First-principles data

1. Cs2TeI6 (Fm-3m): HSE06+SOC intrinsic Seebeck coefficient at 900 K with DOS scattering -885 uV/K